Computed values

[DFT (r2SCAN)] hexagonal CuScSi (space group P-62m) (remark: metallic, and in good metals electrons carry most of the heat): electronic heat conductivity λe at 300 K by the Wiedemann–Franz–Lorenz law = 25 W/(m·K), K/G = 1.44, vl = 6.87 km/s, shear sound velocity = 4.13 km/s, mean acoustic wave velocity = 4.56 km/s, Debye temperature = 546 K, κL,min = 1.4 W/(m·K)
[r2SCAN shifted to the HSE06 gap] orthorhombic Ag2F4Zn (space group Pbam): static index of refraction (electronic only) = 1.73, ε_inf = 2.99, RI at 589 nm = 1.76, static electronic birefringence = 0.027, birefringence at 589 nm = 0.026, V-number = 30
[DFT (r2SCAN)] monoclinic Al3Cu2Sr2 (space group C2/m): Im ε_inter at ħω = 0.5 eV = 49, Im ε_inter at ħω = 0.75 eV = 32, Im ε_inter at ħω = 1 eV = 26, Im ε_inter at ħω = 1.25 eV = 23, Im ε_inter at ħω = 1.5 eV = 20, Im ε_inter at ħω = 2 eV = 16
[DFT (r2SCAN)] hexagonal AcPt3Zn2 (space group P6/mmm): avg. Bader vol. (Ac) = 23.3 Å^3, avg. Bader vol. (Pt) = 21.3 Å^3, avg. Bader vol. (Zn) = 11.9 Å^3
[r2SCAN+U] monoclinic Fe7O16Si4 (space group P21/c): V/N = 11 Å^3/atom
[DFT (r2SCAN)] triclinic Mn17YZr (space group P1): Y 4d projected DOS at the Fermi level (states/eV per Y atom) = 0.63, Zr 4d projected DOS at the Fermi level (states/eV per Zr atom) = 0.91, Mn 3d projected DOS at the Fermi level (states/eV per Mn atom) = 0.41
[DFT (r2SCAN)] Mg6AuIn (space group P-6m2): Im ε_inter at ħω = 0.5 eV = 100, Im ε_inter at ħω = 0.75 eV = 95, Im ε_inter at ħω = 1 eV = 72, Im ε_inter at ħω = 1.25 eV = 51, Im ε_inter at ħω = 1.5 eV = 37, Im ε_inter at ħω = 2 eV = 19
[DFT (r2SCAN)] monoclinic CoLa7Pt4 (space group Cm): Fermi-level density of states = 0.71 per eV per atom
[r2SCAN+U] rhombohedral Cr3F12MgTl2 (space group R-3m): enthalpy of formation = -2.9 eV atom⁻¹
[DFT (r2SCAN)] hexagonal Al3MgZn3 (space group P63/m): V/N = 16 Å^3/atom
[DFT (r2SCAN)] Y3Ag5 (space group P-62m): Y 4d projected DOS at the Fermi level (states/eV per Y atom) = 1.03, Ag 4d projected DOS at the Fermi level (states/eV per Ag atom) = 0.037
[DFT (r2SCAN)] Zr3Pd4 (space group R-3): ε1 at 633 nm = -1.4, dielectric loss factor ε″ at 633 nm wavelength = 15
[DFT (r2SCAN)] orthorhombic C4Hf3Nb (space group Cmmm): volume-specific absorption cross-section σ_abs/V of a small sphere in H₂O (400–700 nm) = 11 μm²/μm³, volume-specific absorption cross-section σ_abs/V of a small sphere in H₂O (700–1350 nm) = 11 μm²/μm³
[r2SCAN+U] CsRbUCl6 (space group P-31c): magnetization M = 0.2 μ_B/atom
[r2SCAN+rVV10 shifted to the HSE06 gap] trigonal Br6InLiTh (space group P-31c): refractive index for 589 nm light polarised normal to the c axis = 2.00, index of refraction along c at a wavelength of 589 nm = 2.01
[DFT (r2SCAN)] tetragonal Ge2IrRhSr (space group I-4m2): calculated SOC-corrected band gap = 0.00 eV